compound  symmetry  case  theory  remark  result
Hf2Zr2NbN5  #107  P at the N position (PN) (next to 4 Hf and 2 Zr), 1/25 substitution  HSE06  -  density of states within about 0.4 eV of the Fermi energy 0.251 states/eV per atom
ζ-Cu10Sn3  #176  Al at the Sn position (AlSn), 1/6 substitution  optB86b-vdW  doubtful  density of states within about 0.4 eV of the Fermi energy 0.227 states/eV per atom
LaCuO3  R-3c  Mo substituting for Cu, 1 in 8  HSE06  doubtful: the cells may differ in a second way, such as a distortion that only some of them made, so their differences needn't come from the stated change  density of states within about 0.4 eV of the Fermi energy 0.093 states/eV per atom
Mn2Co21B6  #225  Zn at the Co position (ZnCo) (3-fold site), 1/21 substitution  r²SCAN  -  density of states within about 0.4 eV of the Fermi energy 0.833 states/eV per atom; degree of spin polarisation around E_F -52.93 %; net spin magnetization integrated over the cell 35.85 Bohr magnetons; maximum local spin moment 3.646 Bohr magnetons
Sr2IrZn  R3m  -  HSE06  -  density of states within about 0.4 eV of the Fermi energy 0.499 states/eV per atom
W3B2  #127  -  rev-vdW-DF2  -  density of states within about 0.4 eV of the Fermi energy 0.443 states/eV per atom
L12 Pt3Ag  Pm-3m  Ga substituting for Pt, 8.33% Ga  HSE06  -  density of states within about 0.4 eV of the Fermi energy 0.553 states/eV per atom
Pt7Cu  #225  Cd at the Cu position (CdCu), 1/4 substitution  WC  -  density of states within about 0.4 eV of the Fermi energy 1.128 states/eV per atom
Ca2Zn3Al  #8  Ag at the Zn position (AgZn) (site 1 of 3), 16.7% Ag-doped  LDA  -  density of states within about 0.4 eV of the Fermi energy 0.513 states/eV per atom
Co2HfSi2  #139  -  AM05  -  density of states within about 0.4 eV of the Fermi energy 0.564 states/eV per atom
Fe2Co2PtNi3  #25  -  SCAN+rVV10  -  density of states within about 0.4 eV of the Fermi energy 0.584 states/eV per atom; degree of spin polarisation around E_F -53.73 %; maximum local spin moment 3.221 Bohr magnetons
Ti2NbRu6Al3  #164  -  PBEsol  -  density of states within about 0.4 eV of the Fermi energy 0.704 states/eV per atom; shear modulus (VRH average) 103.2 GPa; VRH-averaged elastic modulus E 270.0 GPa; elastic stiffness constant C11 373.9 GPa; elastic stiffness constant C12 166.5 GPa; elastic stiffness constant C13 164.3 GPa
Cu5Al11  #99  Pt at the Cu position (PtCu) (site 2 of 5), 10% Pt-doped  HSE06  -  density of states within about 0.4 eV of the Fermi energy 0.290 states/eV per atom
BaAuGa  P213  neutral Ba vacancy, 24-atom cell  PBEsol  -  density of states within about 0.4 eV of the Fermi energy 0.506 states/eV per atom
Nb3Te2  #139  neutral Nb vacancy (VNb) (9-fold site), 25 atoms/cell  r2SCAN+rVV10  -  density of states within about 0.4 eV of the Fermi energy 0.569 states/eV per atom
Hf3Ti4N7  #166  C at the N position (CN) (site 1 of 4), 14.3% C-doped  r²SCAN  -  density of states within about 0.4 eV of the Fermi energy 0.340 states/eV per atom